First-principles data

compound	symmetry	system	functional	remark	ΔEf [eV]
tetragonal Al4Ca2Ga3Mg	P-4m2	neutral antisite Mg on the Ca sublattice (MgCa), 30-atom cell, from the pure elements	LDA	doubtful: it includes the strain energy of another functional's geometry	1.93
monoclinic CoF5Mg	C2/c	neutral F vacancy (VF) (site 3 of 3), 28-atom cell, from the pure elements	PBEsol	not the ground state	2.41